DFT results

Task: estimate the DFT-HSE06 result for a neutral H_i center in Cu8Sb (I4/mmm) (27-atom simulation cell).
Answer: density of states within about 0.4 eV of the Fermi energy 0.230 states/eV per atom